First-principles data

compound & system & theory & remark & result \\
\hline
amorphous ZrSiO4 network & one Kr atom & transition-state theory on r2SCAN+rVV10 & not checked against measurements; a learned potential made the glass; uncertain by an order of magnitude or more; a real film may be far more permeable; in some cells what the saddle joins is unconfirmed & log10 permeability in mol/(m s Pa) at 25 °C (dilute-gas limit, median of 5 cells) -69.1; log10 permeability in mol/(m s Pa) at 200 °C (dilute-gas limit, median of 5 cells) -48.9; log10 permeability in mol/(m s Pa) at 400 °C (dilute-gas limit, median of 5 cells) -38.7; log10 permeability in mol/(m s Pa) at 900 °C (dilute-gas limit, median of 5 cells) -28.3 \\
amorphous HfAl2O5 & one Kr atom & transition-state theory on rev-vdW-DF2 on r2SCAN+rVV10 geometries & not checked against measurements; a learned potential made the glass; uncertain by an order of magnitude or more; a real film may be far more permeable; in some cells one of the path's saddles is unconfirmed, so the barrier may be too low, or a lower path may be missing & log10 permeability in mol/(m s Pa) at 25 °C (dilute-gas limit, median of 5 cells) -125.1; log10 permeability in mol/(m s Pa) at 200 °C (dilute-gas limit, median of 5 cells) -84.3; log10 permeability in mol/(m s Pa) at 400 °C (dilute-gas limit, median of 5 cells) -63.6 \\
amorphous Y2Si2O7 network & one Kr atom, at one cell's bottleneck, in a ring of 4 Y, 2 Si and 6 O atoms, centred 1.39 Å from the nearest atom of the undisturbed glass, closest contact Kr to O 2.71 Å & transition-state theory on r2SCAN+rVV10 & not checked against measurements; a learned potential made the glass; bonds of the glass change; a lower path may be missing; uncertain by an order of magnitude or more; a real film may be far more permeable & log₁₀[P/(mol m⁻¹ s⁻¹ Pa⁻¹)] (that cell, dilute gas, 25 °C) -95.5; log₁₀[P/(mol m⁻¹ s⁻¹ Pa⁻¹)] (that cell, dilute gas, 200 °C) -65.6; log₁₀[P/(mol m⁻¹ s⁻¹ Pa⁻¹)] (that cell, dilute gas, 400 °C) -50.4; log₁₀[P/(mol m⁻¹ s⁻¹ Pa⁻¹)] (that cell, dilute gas, 900 °C) -35.0 \\
amorphous As2Se3 & one HF molecule & transition-state theory on r2SCAN+rVV10 & not checked against measurements; a learned potential made the glass; uncertain by an order of magnitude or more; a real film may be far more permeable; in some cells a lower path may be missing, or the gas only turns or shifts at the saddle & log10 permeability in mol/(m s Pa) at 200 °C (dilute-gas limit, median of 5 cells) -17.5; log10 permeability in mol/(m s Pa) at 400 °C (dilute-gas limit, median of 5 cells) -16.5 \\
amorphous GeSe2 & one CO2 molecule, at one cell's bottleneck, centred 2.62 Å from the nearest atom of the undisturbed glass, closest contact O to Se 2.85 Å & transition-state theory on r2SCAN+rVV10 & not checked against measurements; a learned potential made the glass; the top is approximate, as no saddle converged; uncertain by an order of magnitude or more; a real film may be far more permeable & log₁₀[P/(mol m⁻¹ s⁻¹ Pa⁻¹)] (that cell, dilute gas, 200 °C) -17.4; log₁₀[P/(mol m⁻¹ s⁻¹ Pa⁻¹)] (that cell, dilute gas, 400 °C) -16.6 \\
amorphous Nb2O5 & one N2 molecule & transition-state theory on r2SCAN on r2SCAN+rVV10 geometries & not checked against measurements; a learned potential made the glass; uncertain by an order of magnitude or more; a real film may be far more permeable; in some cells a lower path may be missing & log10 permeability in mol/(m s Pa) at 25 °C (dilute-gas limit, median of 5 cells) -55.2; log10 permeability in mol/(m s Pa) at 200 °C (dilute-gas limit, median of 5 cells) -40.6; log10 permeability in mol/(m s Pa) at 400 °C (dilute-gas limit, median of 5 cells) -33.1 \\
amorphous GeSe network & one He atom & transition-state theory on r2SCAN+rVV10 & not checked against measurements; a learned potential made the glass; uncertain by an order of magnitude or more; a real film may be far more permeable & log10 permeability in mol/(m s Pa) at 25 °C (dilute-gas limit, median of 5 cells) -24.7; log10 permeability in mol/(m s Pa) at 200 °C (dilute-gas limit, median of 5 cells) -20.5; log10 permeability in mol/(m s Pa) at 400 °C (dilute-gas limit, median of 5 cells) -18.4 \\
amorphous Zr2Al2O7 network & one Ar atom, at one cell's bottleneck, in a ring of 4 Al, 1 Zr and 5 O atoms, centred 1.76 Å from the nearest atom of the undisturbed glass, closest contact Ar to O 2.34 Å & transition-state theory on r2SCAN+rVV10 & not checked against measurements; a learned potential made the glass; bonds of the glass change; a lower path may be missing; uncertain by an order of magnitude or more; a real film may be far more permeable & log₁₀[P/(mol m⁻¹ s⁻¹ Pa⁻¹)] (that cell, dilute gas, 25 °C) -108.6; log₁₀[P/(mol m⁻¹ s⁻¹ Pa⁻¹)] (that cell, dilute gas, 200 °C) -73.8; log₁₀[P/(mol m⁻¹ s⁻¹ Pa⁻¹)] (that cell, dilute gas, 400 °C) -56.2 \\
regular-density glassy SiO2 (structure created by bond switching) & one HCl molecule, at one cell's bottleneck, in a ring of 9 Si and 9 O atoms, centred 1.92 Å from the nearest atom of the undisturbed glass, closest contact H to O 2.20 Å & transition-state theory on r2SCAN+rVV10 & not checked against measurements; the glass is a bond-switching model; may hold only below about 10^5 Pa; uncertain by an order of magnitude or more; a real film may be far more permeable & log₁₀[P/(mol m⁻¹ s⁻¹ Pa⁻¹)] (that cell, dilute gas, 25 °C) -38.5 \\
amorphous ZnSnO3 network & one H2 molecule & transition-state theory on rev-vdW-DF2 on r2SCAN+rVV10 geometries & not checked against measurements; a learned potential made the glass; for the intact gas, which may also react with the glass; uncertain by an order of magnitude or more; a real film may be far more permeable; in some cells one of the path's saddles is unconfirmed, so the barrier may be too low, or a lower path may be missing, or the gas reacts beyond the saddle, or the energy may include a settling of the glass & log10 permeability in mol/(m s Pa) at 25 °C (dilute-gas limit, median of 3 cells) -44.9; log10 permeability in mol/(m s Pa) at 200 °C (dilute-gas limit, median of 3 cells) -33.4; log10 permeability in mol/(m s Pa) at 400 °C (dilute-gas limit, median of 3 cells) -27.6 \\
amorphous Y2O3 network & one Ar atom & transition-state theory on rev-vdW-DF2 on r2SCAN+rVV10 geometries & not checked against measurements; a learned potential made the glass; uncertain by an order of magnitude or more; a real film may be far more permeable; in some cells a lower path may be missing, or the gas only turns or shifts at the saddle, or the barrier is only a lower bound for its path, or one of the path's saddles is unconfirmed, so the barrier may be too low, or what the saddle joins is unconfirmed, or the top is approximate, as no saddle converged & log10 permeability in mol/(m s Pa) at 25 °C (dilute-gas limit, median of 5 cells) -80.5; log10 permeability in mol/(m s Pa) at 200 °C (dilute-gas limit, median of 5 cells) -56.0; log10 permeability in mol/(m s Pa) at 400 °C (dilute-gas limit, median of 5 cells) -43.6 \\
borosilicate glass with four B to 15 Si (modelled as Si30B8O72) & one NH3 molecule & transition-state theory on r2SCAN+rVV10 & not checked against measurements; the glass is a bond-switching model; uncertain by an order of magnitude or more; a real film may be far more permeable; in some cells a lower path may be missing & log10 permeability in mol/(m s Pa) at 200 °C (dilute-gas limit, median of 5 cells) -22.6; log10 permeability in mol/(m s Pa) at 400 °C (dilute-gas limit, median of 5 cells) -20.5; log10 permeability in mol/(m s Pa) at 900 °C (dilute-gas limit, median of 5 cells) -18.2 \\
amorphous TiSi2O6 network & one CH4 molecule, at one cell's bottleneck, in a ring of 1 Ti, 7 Si and 8 O atoms, centred 1.74 Å from the nearest atom of the undisturbed glass, closest contact H to O 2.19 Å & transition-state theory on r2SCAN+rVV10 & not checked against measurements; a learned potential made the glass; uncertain by an order of magnitude or more; a real film may be far more permeable & log₁₀[P/(mol m⁻¹ s⁻¹ Pa⁻¹)] (that cell, dilute gas, 25 °C) -43.1; log₁₀[P/(mol m⁻¹ s⁻¹ Pa⁻¹)] (that cell, dilute gas, 200 °C) -32.9; log₁₀[P/(mol m⁻¹ s⁻¹ Pa⁻¹)] (that cell, dilute gas, 400 °C) -27.7; log₁₀[P/(mol m⁻¹ s⁻¹ Pa⁻¹)] (that cell, dilute gas, 900 °C) -22.2 \\
amorphous Al2SiO5 network & one Ne atom, at one cell's bottleneck, in a ring of 2 Al, 3 Si and 5 O atoms, centred 1.62 Å from the nearest atom of the undisturbed glass, closest contact Ne to O 2.20 Å & transition-state theory on r2SCAN+rVV10 & not checked against measurements; a learned potential made the glass; uncertain by an order of magnitude or more; a real film may be far more permeable & log₁₀[P/(mol m⁻¹ s⁻¹ Pa⁻¹)] (that cell, dilute gas, 25 °C) -42.2; log₁₀[P/(mol m⁻¹ s⁻¹ Pa⁻¹)] (that cell, dilute gas, 200 °C) -31.8; log₁₀[P/(mol m⁻¹ s⁻¹ Pa⁻¹)] (that cell, dilute gas, 400 °C) -26.6; log₁₀[P/(mol m⁻¹ s⁻¹ Pa⁻¹)] (that cell, dilute gas, 900 °C) -21.2 \\
amorphous Ta3N5 network & one Ar atom & transition-state theory on r2SCAN on r2SCAN+rVV10 geometries & not checked against measurements; a learned potential made the glass; uncertain by an order of magnitude or more; a real film may be far more permeable; in some cells a lower path may be missing, or what the saddle joins is unconfirmed, or the barrier is only a lower bound for its path & log10 permeability in mol/(m s Pa) at 25 °C (dilute-gas limit, median of 5 cells) -117.2; log10 permeability in mol/(m s Pa) at 200 °C (dilute-gas limit, median of 5 cells) -79.2; log10 permeability in mol/(m s Pa) at 400 °C (dilute-gas limit, median of 5 cells) -60.0 \\
carbon-doped oxide (SiCOH) with one CH3 per Si (amorphous Si22C22O33H66 model) & one Kr atom & transition-state theory on r2SCAN on r2SCAN+rVV10 geometries & not checked against measurements; the glass is a bond-switching model; uncertain by an order of magnitude or more; a real film may be far more permeable; in some cells the gas only turns or shifts at the saddle, or the top is approximate, as no saddle converged, or what the saddle joins is unconfirmed, or the barrier is only a lower bound for its path, or one of the path's saddles is unconfirmed, so the barrier may be too low & log10 permeability in mol/(m s Pa) at 25 °C (dilute-gas limit, median of 5 cells) -24.0; log10 permeability in mol/(m s Pa) at 200 °C (dilute-gas limit, median of 5 cells) -20.3; log10 permeability in mol/(m s Pa) at 400 °C (dilute-gas limit, median of 5 cells) -18.4 \\